Relaxed structures from a DFT study of Rh(CH3C(O)CHC(CH2)O)(C2H4)2 adsorbed on Rh(100)

They can include metastable forms and reference structures, such as a clean host or a free molecule. Learned potentials proposed many of the starting structures, and made any amorphous part.

A slab (C9H14O2Rh126), relaxed in rev-vdW-DF2 with the first 75 atoms held:
151
Lattice="13.4753 0 0 0 13.4753 0 0 0 25" pbc="T T F"
Rh 0 0 6
Rh 2.695 0 6
Rh 5.39 0 6
Rh 8.085 0 6
Rh 10.78 0 6
Rh 0 2.695 6
Rh 2.695 2.695 6
Rh 5.39 2.695 6
Rh 8.085 2.695 6
Rh 10.78 2.695 6
Rh 0 5.39 6
Rh 2.695 5.39 6
Rh 5.39 5.39 6
Rh 8.085 5.39 6
Rh 10.78 5.39 6
Rh 0 8.085 6
Rh 2.695 8.085 6
Rh 5.39 8.085 6
Rh 8.085 8.085 6
Rh 10.78 8.085 6
Rh 0 10.78 6
Rh 2.695 10.78 6
Rh 5.39 10.78 6
Rh 8.085 10.78 6
Rh 10.78 10.78 6
Rh 1.348 1.348 7.906
Rh 4.043 1.348 7.906
Rh 6.738 1.348 7.906
Rh 9.433 1.348 7.906
Rh 12.128 1.348 7.906
Rh 1.348 4.043 7.906
Rh 4.043 4.043 7.906
Rh 6.738 4.043 7.906
Rh 9.433 4.043 7.906
Rh 12.128 4.043 7.906
Rh 1.348 6.738 7.906
Rh 4.043 6.738 7.906
Rh 6.738 6.738 7.906
Rh 9.433 6.738 7.906
Rh 12.128 6.738 7.906
Rh 1.348 9.433 7.906
Rh 4.043 9.433 7.906
Rh 6.738 9.433 7.906
Rh 9.433 9.433 7.906
Rh 12.128 9.433 7.906
Rh 1.348 12.128 7.906
Rh 4.043 12.128 7.906
Rh 6.738 12.128 7.906
Rh 9.433 12.128 7.906
Rh 12.128 12.128 7.906
Rh 0 0 9.811
Rh 2.695 0 9.811
Rh 5.39 0 9.811
Rh 8.085 0 9.811
Rh 10.78 0 9.811
Rh 0 2.695 9.811
Rh 2.695 2.695 9.811
Rh 5.39 2.695 9.811
Rh 8.085 2.695 9.811
Rh 10.78 2.695 9.811
Rh 0 5.39 9.811
Rh 2.695 5.39 9.811
Rh 5.39 5.39 9.811
Rh 8.085 5.39 9.811
Rh 10.78 5.39 9.811
Rh 0 8.085 9.811
Rh 2.695 8.085 9.811
Rh 5.39 8.085 9.811
Rh 8.085 8.085 9.811
Rh 10.78 8.085 9.811
Rh 0 10.78 9.811
Rh 2.695 10.78 9.811
Rh 5.39 10.78 9.811
Rh 8.085 10.78 9.811
Rh 10.78 10.78 9.811
Rh 4.043 1.347 11.731
Rh 9.441 1.342 11.722
Rh 12.125 1.332 11.729
Rh 1.347 1.351 11.732
Rh 6.745 1.352 11.713
Rh 1.354 4.04 11.725
Rh 4.041 4.035 11.731
Rh 6.735 4.047 11.721
Rh 9.427 4.037 11.718
Rh 12.125 4.042 11.713
Rh 1.346 6.731 11.718
Rh 4.048 6.74 11.728
Rh 9.433 6.732 11.726
Rh 12.118 6.732 11.722
Rh 6.749 6.75 11.742
Rh 1.351 9.433 11.721
Rh 6.732 9.43 11.731
Rh 9.44 9.446 11.74
Rh 12.124 9.445 11.734
Rh 4.024 9.451 11.75
Rh 1.351 12.129 11.738
Rh 4.029 12.139 11.744
Rh 6.734 12.121 11.714
Rh 9.45 12.124 11.734
Rh 12.136 12.117 11.772
Rh 8.089 0.014 13.539
Rh 5.412 2.696 13.546
Rh 10.764 2.692 13.548
Rh 13.456 2.732 13.531
Rh 8.085 5.369 13.544
Rh 10.782 5.363 13.544
Rh 13.472 5.39 13.549
Rh 13.462 8.052 13.527
Rh 8.055 10.808 13.533
Rh 5.433 13.473 13.535
Rh 13.46 0.087 13.603
Rh 2.709 2.729 13.594
Rh 8.091 2.687 13.552
Rh 2.693 5.391 13.552
Rh 5.387 5.391 13.555
Rh 2.686 8.062 13.551
Rh 5.379 8.093 13.554
Rh 8.057 8.068 13.616
Rh 10.764 8.075 13.581
Rh 13.455 10.699 13.61
Rh 5.386 10.782 13.554
Rh 10.754 13.465 13.606
Rh 2.752 0.016 13.652
Rh 2.664 10.751 13.694
Rh 10.674 10.714 13.825
Rh 12.181 12.159 15.338
C 9.685 8.389 15.368
H 8.547 8.265 15.474
O 0.541 0.154 15.624
C 2.739 1.097 15.574
O 0.435 10.698 15.621
C 1.86 13.417 15.606
C 10.123 9.764 15.668
C 1.781 10.811 15.732
C 2.465 12.086 15.666
H 2.233 2.055 15.784
H 3.739 1.01 16.006
H 10.135 7.57 15.953
H 9.338 10.442 16.04
H 3.487 12.073 16.055
H 2.081 8.718 16.15
H 11.025 9.796 16.294
H 9.685 12.858 16.341
H 10.791 0.856 16.351
C 2.395 9.698 16.549
C 10.694 13.25 16.493
H 3.492 9.747 16.551
C 11.599 12.573 17.336
H 2.028 9.772 17.589
H 11.309 11.636 17.819
H 12.42 13.116 17.812

A slab (C9H14O2Rh126), relaxed in rev-vdW-DF2 with the first 75 atoms held:
151
Lattice="13.4753 0 0 0 13.4753 0 0 0 25" pbc="T T F"
Rh 0 0 6
Rh 2.695 0 6
Rh 5.39 0 6
Rh 8.085 0 6
Rh 10.78 0 6
Rh 0 2.695 6
Rh 2.695 2.695 6
Rh 5.39 2.695 6
Rh 8.085 2.695 6
Rh 10.78 2.695 6
Rh 0 5.39 6
Rh 2.695 5.39 6
Rh 5.39 5.39 6
Rh 8.085 5.39 6
Rh 10.78 5.39 6
Rh 0 8.085 6
Rh 2.695 8.085 6
Rh 5.39 8.085 6
Rh 8.085 8.085 6
Rh 10.78 8.085 6
Rh 0 10.78 6
Rh 2.695 10.78 6
Rh 5.39 10.78 6
Rh 8.085 10.78 6
Rh 10.78 10.78 6
Rh 1.348 1.348 7.906
Rh 4.043 1.348 7.906
Rh 6.738 1.348 7.906
Rh 9.433 1.348 7.906
Rh 12.128 1.348 7.906
Rh 1.348 4.043 7.906
Rh 4.043 4.043 7.906
Rh 6.738 4.043 7.906
Rh 9.433 4.043 7.906
Rh 12.128 4.043 7.906
Rh 1.348 6.738 7.906
Rh 4.043 6.738 7.906
Rh 6.738 6.738 7.906
Rh 9.433 6.738 7.906
Rh 12.128 6.738 7.906
Rh 1.348 9.433 7.906
Rh 4.043 9.433 7.906
Rh 6.738 9.433 7.906
Rh 9.433 9.433 7.906
Rh 12.128 9.433 7.906
Rh 1.348 12.128 7.906
Rh 4.043 12.128 7.906
Rh 6.738 12.128 7.906
Rh 9.433 12.128 7.906
Rh 12.128 12.128 7.906
Rh 0 0 9.811
Rh 2.695 0 9.811
Rh 5.39 0 9.811
Rh 8.085 0 9.811
Rh 10.78 0 9.811
Rh 0 2.695 9.811
Rh 2.695 2.695 9.811
Rh 5.39 2.695 9.811
Rh 8.085 2.695 9.811
Rh 10.78 2.695 9.811
Rh 0 5.39 9.811
Rh 2.695 5.39 9.811
Rh 5.39 5.39 9.811
Rh 8.085 5.39 9.811
Rh 10.78 5.39 9.811
Rh 0 8.085 9.811
Rh 2.695 8.085 9.811
Rh 5.39 8.085 9.811
Rh 8.085 8.085 9.811
Rh 10.78 8.085 9.811
Rh 0 10.78 9.811
Rh 2.695 10.78 9.811
Rh 5.39 10.78 9.811
Rh 8.085 10.78 9.811
Rh 10.78 10.78 9.811
Rh 1.351 1.343 11.719
Rh 4.043 1.347 11.727
Rh 6.735 1.348 11.721
Rh 9.433 1.354 11.73
Rh 12.118 1.36 11.732
Rh 1.359 4.041 11.72
Rh 4.046 4.042 11.725
Rh 6.737 4.047 11.729
Rh 12.139 4.037 11.707
Rh 9.427 4.051 11.736
Rh 1.339 6.742 11.736
Rh 4.042 6.736 11.724
Rh 6.743 6.734 11.732
Rh 4.038 9.434 11.725
Rh 6.733 9.43 11.726
Rh 9.424 9.425 11.731
Rh 12.13 9.431 11.738
Rh 1.341 12.119 11.735
Rh 4.041 12.13 11.724
Rh 6.735 12.13 11.72
Rh 9.445 12.116 11.736
Rh 12.127 12.131 11.73
Rh 12.119 6.735 11.754
Rh 9.445 6.757 11.756
Rh 1.336 9.426 11.756
Rh 0.002 0.02 13.543
Rh 10.777 0.003 13.543
Rh 0.025 2.689 13.54
Rh 8.058 2.691 13.538
Rh 0.019 5.36 13.541
Rh 2.706 8.077 13.548
Rh 5.378 8.091 13.546
Rh 2.708 10.782 13.549
Rh 8.062 10.797 13.536
Rh 2.696 0.002 13.553
Rh 8.081 0.002 13.554
Rh 2.699 2.696 13.554
Rh 5.385 2.694 13.555
Rh 10.785 2.66 13.61
Rh 2.706 5.388 13.555
Rh 5.391 5.387 13.554
Rh 8.067 5.396 13.601
Rh 0.013 8.045 13.649
Rh 8.056 8.098 13.608
Rh 10.781 8.052 13.638
Rh 0.025 10.824 13.628
Rh 5.388 10.78 13.556
Rh 10.739 10.836 13.604
Rh 5.393 13.473 13.553
Rh 10.825 5.337 13.667
O 11.2 9.53 15.221
H 10.641 2.974 15.401
Rh 9.395 6.625 15.377
C 10.776 4.143 15.452
C 12.505 9.569 15.521
C 13.145 10.842 15.714
C 13.214 8.318 15.768
H 11.772 4.304 15.883
H 7.322 8.506 15.883
H 12.478 11.677 15.953
H 0.469 5.559 16.143
H 0.773 8.47 16.101
H 8.726 4.141 16.204
C 9.674 4.691 16.256
H 0.623 10.84 16.25
C 8.258 8.204 16.377
C 12.569 7.187 16.455
H 8.971 9.011 16.568
O 11.344 7.084 16.668
C 0.033 6.129 16.99
H 7.382 6.397 17.203
C 8.265 7.039 17.166
H 9.954 4.966 17.281
H 0.881 6.578 17.529
H 12.966 5.439 17.648
H 8.958 6.954 18.007

A slab (C9H14O2Rh126), relaxed in rev-vdW-DF2 with the first 75 atoms held:
151
Lattice="13.4753 0 0 0 13.4753 0 0 0 25" pbc="T T F"
Rh 0 0 6
Rh 2.695 0 6
Rh 5.39 0 6
Rh 8.085 0 6
Rh 10.78 0 6
Rh 0 2.695 6
Rh 2.695 2.695 6
Rh 5.39 2.695 6
Rh 8.085 2.695 6
Rh 10.78 2.695 6
Rh 0 5.39 6
Rh 2.695 5.39 6
Rh 5.39 5.39 6
Rh 8.085 5.39 6
Rh 10.78 5.39 6
Rh 0 8.085 6
Rh 2.695 8.085 6
Rh 5.39 8.085 6
Rh 8.085 8.085 6
Rh 10.78 8.085 6
Rh 0 10.78 6
Rh 2.695 10.78 6
Rh 5.39 10.78 6
Rh 8.085 10.78 6
Rh 10.78 10.78 6
Rh 1.348 1.348 7.906
Rh 4.043 1.348 7.906
Rh 6.738 1.348 7.906
Rh 9.433 1.348 7.906
Rh 12.128 1.348 7.906
Rh 1.348 4.043 7.906
Rh 4.043 4.043 7.906
Rh 6.738 4.043 7.906
Rh 9.433 4.043 7.906
Rh 12.128 4.043 7.906
Rh 1.348 6.738 7.906
Rh 4.043 6.738 7.906
Rh 6.738 6.738 7.906
Rh 9.433 6.738 7.906
Rh 12.128 6.738 7.906
Rh 1.348 9.433 7.906
Rh 4.043 9.433 7.906
Rh 6.738 9.433 7.906
Rh 9.433 9.433 7.906
Rh 12.128 9.433 7.906
Rh 1.348 12.128 7.906
Rh 4.043 12.128 7.906
Rh 6.738 12.128 7.906
Rh 9.433 12.128 7.906
Rh 12.128 12.128 7.906
Rh 0 0 9.811
Rh 2.695 0 9.811
Rh 5.39 0 9.811
Rh 8.085 0 9.811
Rh 10.78 0 9.811
Rh 0 2.695 9.811
Rh 2.695 2.695 9.811
Rh 5.39 2.695 9.811
Rh 8.085 2.695 9.811
Rh 10.78 2.695 9.811
Rh 0 5.39 9.811
Rh 2.695 5.39 9.811
Rh 5.39 5.39 9.811
Rh 8.085 5.39 9.811
Rh 10.78 5.39 9.811
Rh 0 8.085 9.811
Rh 2.695 8.085 9.811
Rh 5.39 8.085 9.811
Rh 8.085 8.085 9.811
Rh 10.78 8.085 9.811
Rh 0 10.78 9.811
Rh 2.695 10.78 9.811
Rh 5.39 10.78 9.811
Rh 8.085 10.78 9.811
Rh 10.78 10.78 9.811
Rh 1.327 1.35 11.74
Rh 4.03 1.332 11.73
Rh 6.73 1.341 11.717
Rh 9.439 1.339 11.728
Rh 4.04 4.044 11.723
Rh 6.73 4.045 11.717
Rh 9.43 4.046 11.722
Rh 1.353 4.05 11.723
Rh 12.14 4.051 11.735
Rh 1.346 6.736 11.728
Rh 4.037 6.735 11.728
Rh 6.741 6.739 11.728
Rh 12.14 6.723 11.748
Rh 1.353 9.435 11.711
Rh 4.052 9.431 11.717
Rh 6.742 9.431 11.727
Rh 9.434 9.431 11.728
Rh 12.127 9.43 11.716
Rh 1.34 12.132 11.74
Rh 4.036 12.13 11.733
Rh 6.74 12.124 11.728
Rh 9.448 12.138 11.747
Rh 12.13 12.143 11.735
Rh 12.126 1.363 11.764
Rh 9.454 6.721 11.752
Rh 2.72 2.7 13.527
Rh 5.388 2.696 13.55
Rh 8.042 2.684 13.531
Rh 0.004 8.112 13.537
Rh 2.696 8.096 13.545
Rh 2.713 10.75 13.534
Rh 13.469 10.752 13.539
Rh 2.725 0.008 13.615
Rh 5.396 0.002 13.552
Rh 0.049 2.66 13.622
Rh 10.709 2.689 13.558
Rh 2.727 5.405 13.58
Rh 5.388 5.389 13.552
Rh 8.06 5.387 13.551
Rh 5.392 8.082 13.554
Rh 8.091 8.084 13.555
Rh 10.785 8.094 13.554
Rh 5.397 10.779 13.554
Rh 8.089 10.777 13.557
Rh 10.779 10.768 13.556
Rh 8.08 13.468 13.552
Rh 10.798 13.46 13.627
Rh 0.02 5.435 13.666
Rh 10.75 5.379 13.698
Rh 0.005 13.431 13.688
C 1.145 13.043 15.389
O 10.623 3.115 15.549
H 2.238 13.419 15.457
Rh 12.129 1.445 15.566
O 0.074 3.205 15.639
C 13.344 4.534 15.614
C 1.029 5.399 15.614
H 1.159 11.955 15.575
C 10.742 4.463 15.7
C 12.017 5.142 15.669
H 1.984 4.89 15.819
H 0.943 6.398 16.047
H 8.644 4.741 16.113
H 12.004 6.154 16.08
H 9.744 0.231 16.162
C 0.291 0.329 16.331
C 9.621 5.05 16.525
C 10.763 0.119 16.552
H 9.665 6.147 16.55
H 11.127 12.563 16.575
H 0.791 1.198 16.788
H 13.336 13.135 17.088
C 11.252 1.068 17.48
H 9.687 4.664 17.559
H 10.637 1.933 17.737
H 11.999 0.791 18.227

A slab (C9H14O2Rh126), relaxed in rev-vdW-DF2 with the first 75 atoms held:
151
Lattice="13.4753 0 0 0 13.4753 0 0 0 25" pbc="T T F"
Rh 0 0 6
Rh 2.695 0 6
Rh 5.39 0 6
Rh 8.085 0 6
Rh 10.78 0 6
Rh 0 2.695 6
Rh 2.695 2.695 6
Rh 5.39 2.695 6
Rh 8.085 2.695 6
Rh 10.78 2.695 6
Rh 0 5.39 6
Rh 2.695 5.39 6
Rh 5.39 5.39 6
Rh 8.085 5.39 6
Rh 10.78 5.39 6
Rh 0 8.085 6
Rh 2.695 8.085 6
Rh 5.39 8.085 6
Rh 8.085 8.085 6
Rh 10.78 8.085 6
Rh 0 10.78 6
Rh 2.695 10.78 6
Rh 5.39 10.78 6
Rh 8.085 10.78 6
Rh 10.78 10.78 6
Rh 1.348 1.348 7.906
Rh 4.043 1.348 7.906
Rh 6.738 1.348 7.906
Rh 9.433 1.348 7.906
Rh 12.128 1.348 7.906
Rh 1.348 4.043 7.906
Rh 4.043 4.043 7.906
Rh 6.738 4.043 7.906
Rh 9.433 4.043 7.906
Rh 12.128 4.043 7.906
Rh 1.348 6.738 7.906
Rh 4.043 6.738 7.906
Rh 6.738 6.738 7.906
Rh 9.433 6.738 7.906
Rh 12.128 6.738 7.906
Rh 1.348 9.433 7.906
Rh 4.043 9.433 7.906
Rh 6.738 9.433 7.906
Rh 9.433 9.433 7.906
Rh 12.128 9.433 7.906
Rh 1.348 12.128 7.906
Rh 4.043 12.128 7.906
Rh 6.738 12.128 7.906
Rh 9.433 12.128 7.906
Rh 12.128 12.128 7.906
Rh 0 0 9.811
Rh 2.695 0 9.811
Rh 5.39 0 9.811
Rh 8.085 0 9.811
Rh 10.78 0 9.811
Rh 0 2.695 9.811
Rh 2.695 2.695 9.811
Rh 5.39 2.695 9.811
Rh 8.085 2.695 9.811
Rh 10.78 2.695 9.811
Rh 0 5.39 9.811
Rh 2.695 5.39 9.811
Rh 5.39 5.39 9.811
Rh 8.085 5.39 9.811
Rh 10.78 5.39 9.811
Rh 0 8.085 9.811
Rh 2.695 8.085 9.811
Rh 5.39 8.085 9.811
Rh 8.085 8.085 9.811
Rh 10.78 8.085 9.811
Rh 0 10.78 9.811
Rh 2.695 10.78 9.811
Rh 5.39 10.78 9.811
Rh 8.085 10.78 9.811
Rh 10.78 10.78 9.811
Rh 1.344 1.343 11.723
Rh 9.441 1.339 11.712
Rh 12.131 1.348 11.722
Rh 4.04 1.352 11.735
Rh 6.734 1.359 11.738
Rh 1.347 4.04 11.719
Rh 4.056 4.03 11.744
Rh 9.434 4.042 11.732
Rh 12.118 4.047 11.736
Rh 6.743 4.061 11.746
Rh 1.346 6.739 11.723
Rh 4.043 6.725 11.735
Rh 6.726 6.736 11.725
Rh 9.44 6.745 11.734
Rh 1.347 9.433 11.724
Rh 4.044 9.435 11.726
Rh 6.752 9.422 11.744
Rh 9.433 9.431 11.734
Rh 12.122 9.427 11.738
Rh 1.349 12.123 11.723
Rh 4.051 12.138 11.741
Rh 6.729 12.138 11.736
Rh 9.433 12.128 11.719
Rh 12.131 12.126 11.723
Rh 12.12 6.733 11.754
Rh 8.116 0.002 13.543
Rh 2.674 2.695 13.543
Rh 10.774 2.665 13.542
Rh 0.016 5.381 13.546
Rh 2.681 5.393 13.547
Rh 5.37 8.082 13.545
Rh 10.781 10.803 13.548
Rh 2.67 13.467 13.544
Rh 10.787 0 13.553
Rh 13.468 0.002 13.554
Rh 8.085 2.695 13.562
Rh 13.474 2.694 13.554
Rh 5.379 5.381 13.605
Rh 8.085 5.375 13.591
Rh 10.803 5.351 13.641
Rh 0.015 8.087 13.55
Rh 2.695 8.082 13.557
Rh 8.053 8.146 13.612
Rh 10.809 8.124 13.627
Rh 0.004 10.782 13.554
Rh 2.696 10.774 13.555
Rh 5.39 10.773 13.556
Rh 8.086 10.796 13.55
Rh 5.396 13.448 13.619
Rh 5.361 2.657 13.681
O 8.504 6.758 15.221
Rh 6.777 4.07 15.443
H 5.502 0.381 15.452
C 5.297 1.526 15.48
C 9.807 6.762 15.526
C 10.466 8.031 15.712
C 10.518 5.513 15.768
H 4.271 1.648 15.856
H 4.563 5.779 15.907
H 9.806 8.863 15.98
H 11.543 5.671 16.125
H 11.424 8.013 16.241
H 7.315 1.691 16.296
C 6.333 2.184 16.295
C 9.947 4.275 16.299
O 8.731 3.987 16.435
H 11.952 3.427 16.469
C 5.023 4.955 16.47
H 10.599 2.261 16.674
H 4.338 4.144 16.726
C 10.94 3.286 16.872
H 6.697 6.154 17.136
C 6.191 5.187 17.203
H 6.007 2.451 17.313
H 10.97 3.424 17.967
H 6.447 4.573 18.07
